DFT results

formula & space group & method & electronic DOS in a window of about ±0.2 eV centered on the Fermi energy [states/eV per atom] \\
\hline
Ni2Cu7 & P-31m & HSE & 0.325 \\